Calculated properties

Aurivillius-phase SrBi₂Ta₂O₉ (Cmc2₁, orthorhombic), Bi-site In, with the pure elements as reservoirs
functional: DFT-HSE06
remark: not checked against measurements
formation energy with Fermi level in mid gap: -0.17 eV
most stable charge with Fermi level in mid gap: 0.00 e
formation energy with Fermi level at valence band top (charge 0): -0.17 eV

unpassivated Pt(111) surface, reaction MoOCl4 → MoOCl3* + Cl* (dissociative adsorption), 1.07 nm² cell
functional: RPBE//r2SCAN+rVV10
remark: not checked against measurements; its electronic state is in doubt
adsorption energy before reaction (negative if bound): 0.22 eV

amorphous In-Zn oxide (In:Zn = 1:2), O atom (bonded to 1 In and 3 Zn; 3.54 Å from the defect) at interstitial H (charge -1; as a hydroxyl; nearest metals Zn at 2.5 Å, Zn at 2.7 Å, In at 2.8 Å, Zn at 2.8 Å and In at 3.1 Å)
functional: DFT-r2SCAN
remark: such values missed their lab check; a learned potential made the glass; it may ionize in a larger cell; metals trap two of the electrons, and in HSE06 such forms are almost never as stable as charge +1; includes a lasting rearrangement of the glass
quadrupole coupling C_Q of ¹⁷O: -1.65 MHz
field-gradient asymmetry η: 0.48

reaction SiCl* → Cl* + Si* on Si-terminated NiSi2(111) precovered with 15.6 Si per nm², 1.15 nm² cell
functional: RPBE//rev-vdW-DF2
remark: the surface itself rearranges; the barrier may be too high, as the path starts above the reactants' lowest state
activation barrier from the adsorbed reactant: 1.02 eV
reverse activation barrier from the separately adsorbed products: 0.79 eV

m-HfO₂, Hf-site Sr complexed with Cu at an interstitial site, charge 0, spin 1/2, about C1 symmetry, nucleus: O with 1 Cu at 1.93 Å and 3 Hf at 2.12 to 2.21 Å, 1.93 Å from the atom with the most spin
functional: DFT-HSE06
remark: the sign means little, as η is near 1
quadrupole coupling eQVzz/h of ¹⁷O: -3.13 MHz
field-gradient asymmetry η: 0.90

diamond cubic Si (Fd-3m), Te on Si's site next to interstitial F, charge 0, spin 1/2, about C3v symmetry, nucleus: Si with 4 Si at 2.36 Å, 4.49 Å from the atom with the most spin, mean of 3 alike
functional: DD-PBE0 on HSE06 geometries
remark: the cell is far too small for this state; sensitive to the k-mesh
net spin on the atom (in its Voronoi cell): 0.004 electrons

hexagonal La₂O₃, La-site Y complexed with H at an interstitial site, charge +1, atom: Y with 6 O at 2.17 to 2.55 Å and 1 H at 2.42 Å, part of the defect
functional: HSE06 ΔSCF on r2SCAN geometries
remark: such values missed their lab check, which had only other elements
core-level Y 3d binding-energy shift (relative to Y on La's site at charge 0): -0.08 eV

clean (0001) surface of β-Si₃N₄, C atom (bonded to O and Mo; C-O 1.13 Å, C-Mo 2.14 Å) of intact adsorbed Mo(CO)6, coverage 0.67 per nm²
functional: r2SCAN ΔSCF on r2SCAN+rVV10 geometries
remark: its lab check passed, but had no case like this; the surface is metastable, as it has a lower form; at best metastable, as a reacted form is lower; less sure, as electrons probably drifted into a level that the hole pulls down
core-level C 1s binding energy (from the vacuum level of the adsorbate-free surface, calibrated to one measured line): 293.19 eV

a-In–Ga–Zn–O with cation ratio In:Ga:Zn = 4:1:1, In atom (bonded to 6 O; 2.66 Å from the defect) at interstitial H (charge -1; as a hydroxyl; nearest metals In at 2.6 Å, In at 2.7 Å, In at 2.7 Å, In at 3.0 Å and In at 3.1 Å)
functional: LAK on r2SCAN geometries
remark: such values missed their lab check, which had only other elements; a learned potential made the glass; it may ionize in a larger cell; metals trap two of the electrons, and in HSE06 such forms are almost never as stable as charge +1
quadrupole coupling C_Q of ¹¹⁵In: -134 MHz

reaction dmap* → CH3N(CH2)CH2CH(CH3)O* + H* on Al/Cu-terminated θ-CuAl2(101), dmap: 1-dimethylamino-2-propoxide
functional: harmonic transition-state theory on rev-vdW-DF2
remark: this method missed its lab check on barriers; the surface itself rearranges
log10 of the backward rate constant in s⁻¹ (300 °C, per site at unit coverages): 3.1

an O vacancy near the interface of HfO2/SiO2 on Si(110), 1.9 Å into the amorphous SiO2 from interface 1, the upper (110) face of Si against SiO2, at a site bonded to 2 Si
functional: TASK
remark: one site in one model; a metastable level in HSE06; a nearby site is lower; a lower state of another sort isn't counted; the defect moves or rebonds away from this site; not converged with the cell's size; the same calculation in HSE06 missed its lab check
transition level above valence band of Si (+2/+1): 0.00 eV

GaN(10-10) whose top Ga and N atoms carry one OH and one H respectively, after adsorbing 4.1 HF per nm², 0.99 nm² cell
functional: RPBE//r2SCAN+rVV10
remark: a rebuilt layer, which a real surface needn't reach
shift of the vacuum level from the unmodified surface (against the potential deep in the slab): -0.35 eV

a-In–Ga–Zn–O with cation ratio In:Ga:Zn = 1:3:2, O atom (of a hydroxyl; neighbours Ga at 1.86 Å (which has 4 O), Zn at 2.07 Å (5 O); H at 0.969 Å; 0.97 Å from the defect) at interstitial H (charge -1; as a hydroxyl; nearest metals Ga at 2.3 Å, Zn at 2.5 Å, Zn at 3.0 Å, In at 3.2 Å and Zn at 3.4 Å)
functional: LAK ΔSCF on r2SCAN geometries
remark: a learned potential made the glass; metals trap two of the electrons, and in HSE06 such forms are almost never as stable as charge +1; without the cell's charged background, about 0.2 eV higher per unit of positive charge
core-level O 1s binding-energy shift (relative to its element's mean in the defect-free film): 2.01 eV

dissociation of Ni(cyclo[C(CHCH₃)CHCHCHCH])* into Ni* and cyclo[C(CHCH₃)CHCHCHCH]* on the Al-terminated NiAl(100) surface
functional: r2SCAN+rVV10//rev-vdW-DF2
remark: this method puts whole depositions too far uphill
reaction energy (each species adsorbed separately): 0.10 eV

RuTi (Pm-3m, cubic), Mn in solid solution, rich limits set by the pure elements or spontaneous vacancies, ignoring other compounds
functional: optB86b-vdW on r2SCAN geometries
remark: the same calculation in r2SCAN missed its lab check; this route is in doubt
equilibrium activation energy of diffusion by Ru vacancies, from its most stable site (Ru-rich): 7.32 eV
equilibrium activation energy of diffusion by Ru vacancies, from its most stable site (Ti-rich): 5.22 eV

polar orthorhombic (Pca21) HfO₂ with Mg on 6.25% of the cation sites and compensating vacancies on 3.12% of the O sites, clamped to the polar phase's (111) plane at 0% biaxial strain, in its own lowest orientation, one quasi-random Hf30Mg2O62 cell
functional: HSE06 on r2SCAN+rVV10 geometries
remark: not checked against measurements
theoretical band gap (counting any defect levels): 5.45 eV

a-In–Ga–Zn–O with cation ratio In:Ga:Zn = 2:1:2, O atom (bonded to 2 In, 1 Ga and 1 Zn; 3.91 Å from the defect) at an O vacancy holding two H (charge 0; as two H on metals; the missing O was bonded to 2 In and 1 Zn; nearest metals Zn at 2.0 Å, In at 2.1 Å, Zn at 2.9 Å, In at 3.1 Å and Zn at 3.4 Å)
functional: HSE06 on r2SCAN geometries
remark: such values missed their lab check; a learned potential made the glass; includes a lasting rearrangement of the glass
quadrupole coupling C_Q of ¹⁷O: -1.79 MHz

a shorted capacitor of polar (Pca21) Hf0.5Zr0.5O2 (001) between RuAl(110) electrodes, 8 cation planes thick, ordered alloy, CsCl-type RuAl strained to fit the film, abrupt single-domain model, polarization counted from cubic fluorite, with 1/2 O removed for each outermost cation at its top interface, polarized toward the top interface
functional: spin-polarized r2SCAN+rVV10 on geometries relaxed without spin
remark: not checked against measurements; includes any change in the interface's reconstruction
energy change from the stoichiometric interface (relative to O2 at 0 K, uncorrected): 4.13 eV per O removed

silicon dangling bond back-bonded to three nitrogen atoms near the interface of Si₃N₄ with the (1-100) surface of GaN, 5.0 Å into the amorphous Si3N4 from interface 2
functional: DFT-HSE06
remark: one site in one model; one charge is only metastable; this method missed its lab check; includes rebonding
mass-weighted displacement ΔQ between the charge states (+1/-1): 10.1 amu^½ Å

SiI₂(ads) → SiI(ads) + I(ads) on hexagonal MoSi₂(10-11) (Si termination)
functional: harmonic transition-state theory on rev-vdW-DF2
remark: this method missed its lab check on barriers; the surface itself rearranges
log10 of the forward rate constant in s⁻¹ (200 °C): 11.8
log10 of the forward rate constant in s⁻¹ (300 °C): 11.9
log10 of the forward rate constant in s⁻¹ (400 °C): 12.0
log10 of the backward rate constant in s⁻¹ (300 °C, per site at unit coverages): 6.6

zincblende GaAs, Ga-site Na, net spin 1 μB at charge -1 and 0 μB at charge -2
functional: DD-r2SCAN + one-dimensional multiphonon theory with HSE06 coupling
remark: from an extrapolated curve; such values missed their lab check badly, and real capture can be far faster
direct multiphonon capture cross-section at 300 K (hole capture at charge -2): 3.6e-15 cm²

bixbyite In₂O₃, In-site Mo complexed with a native O interstitial, charge 0, spin 1/2, on the In site with 6 O at a mean 2.19 Å, about C1 symmetry, nucleus: In with 7 O at 2.14 to 2.30 Å, 3.52 Å from the atom with the most spin
functional: DD-PBE0 on HSE06 geometries
remark: the isotropic part lacks core polarization
isotropic ¹¹⁵In hyperfine coupling a: 105 MHz
axial ¹¹⁵In hyperfine coupling b (A∥ = a + 2b): 2.41 MHz

dissociation of adsorbed CF₃CO into adsorbed CCF₃ and O on Rh(100)
functional: r2SCAN+rVV10//rev-vdW-DF2
remark: not checked against measurements
reaction energy (each species adsorbed separately): -0.32 eV

2H-WSe₂, W vacancy complexed with H at an interstitial site, 2H polytype, at the measured lattice, charge -2, Cs but nearly C2v symmetry, local vibrational mode: the 2nd highest of 3, an asymmetric W-H-W stretch
functional: RPBE
harmonic wavenumber: 1182 cm-1

monoclinic ZrO₂ (P2₁/c, monoclinic), Zr-site La complexed with H at an interstitial site, charge +1, spin 1/2, about C1 symmetry, nucleus: O with 2 Zr at 2.06 to 2.13 Å, 1 O at 2.10 Å and 1 La at 2.35 Å, with the most spin
functional: DFT-HSE06
remark: a lower, rearranged state exists
net p spin on the atom (in its PAW sphere): 0.428 electrons

AuAl₂ (Fm-3m, cubic), Au-site Pt, rich limits set by the pure elements or spontaneous vacancies, ignoring other compounds
functional: RPBE on r2SCAN geometries
remark: not checked against measurements
solution energy (Au-rich, Pt from bulk Pt): -1.58 eV
solution energy (Al-rich, Pt from bulk Pt): -2.83 eV

amorphous In-Zn oxide (In:Zn = 1:1), O atom (bonded to 3 In and 1 Zn; 3.05 Å from the defect) at an O vacancy holding one H (charge +1; as H on metal; the missing O was bonded to 3 In; nearest metals In at 1.9 Å, In at 2.3 Å, In at 2.6 Å, Zn at 3.3 Å and Zn at 3.3 Å)
functional: DFT-r2SCAN
remark: such values missed their lab check; a learned potential made the glass; includes a lasting rearrangement of the glass
quadrupole coupling C_Q of ¹⁷O: -2.43 MHz
field-gradient asymmetry η: 0.50

bare WC(0001), ending in W, ordered monolayer of the thiol C8H18S (R-SH → RS* + ½ H2, R = octyl), 5.47 molecules per nm², 2 per cell
functional: BEEF-vdW on rev-vdW-DF2 geometries
remark: this kind of calculation missed its lab check; such changes were mostly too negative
change in work function on coating: -2.29 eV

(100)-oriented orthorhombic Hf₀.₅Zr₀.₅O₂ on amorphous SiO₂, Zr atom (bonded to 6 O at 1.98 to 2.41 Å; 7.3 Å from the defect's centre; 1.5 Å into the orthorhombic Hf0.5Zr0.5O2 from the interface) at an O vacancy with added H (charge +3; 1.4 Å into the amorphous SiO2 from the interface) in a stack
functional: DFT-HSE06
remark: one small model of the interface; the alloy is an ordered stand-in; includes a wider rearrangement of the stack; atoms move off their sites; the passivant doesn't stay bonded at the defect
intrinsic-atomic-orbital (IAO) charge of Zr (ground state): 1.65 e

cleavage of the Ge–Se bond by HCl in water for the GeH₂(OH)-SeGeH₃ cluster model of GeSe, 3 further explicit waters, etchant at 1 mol/L, its parts already together, associative path
functional: ωB97M-V/C-PCM//B3LYP-D4
remark: this method missed its lab check
Gibbs energy of the reactant complex relative to the separated reactants (25 °C): 12.8 kJ/mol
Gibbs energy of the intermediate relative to the separated reactants (adduct, 25 °C): 35.8 kJ/mol
Gibbs energy of the second transition state relative to the separated reactants (Ge-Se breaks, 25 °C): 67.5 kJ/mol
Gibbs energy of the product complex relative to the separated reactants (25 °C): 30.5 kJ/mol

near-interface V_Ga-3H complex at Al₂O₃ on GaN(0001), 0.8 Å into the GaN from interface 1, the Ga face, (0001), of GaN against Al2O3
functional: DFT-HSE06
remark: one site in one model; the defect moves or rebonds away from this site
net spin moment (charge state +4): 2 μB
largest Hirshfeld spin of one atom, on N (charge state +4): 1.20 μB

the aqueous equilibrium [RuO(OH)4] + H3PO4 ⇌ [RuO2(H2PO4)(OH)(H2O)] + H2O, ligand, in any protonation state: phosphate
functional: PBE0-D3(BJ)/SMD//B3LYP-D4 with no outer waters
remark: not checked against measurements, and ωB97M-V/SMD's mean absolute error on binding constants is 9.3 log units; a closed shell was kept, though an open one is lower
log10 of the equilibrium constant at 25 °C: -2.2